Calculated properties

Formula; Symmetry; Case; Functional; Formation energy from the elements [eV per atom]
Ti2Si2O7; No. 12; no spin; r²SCANh; -3.05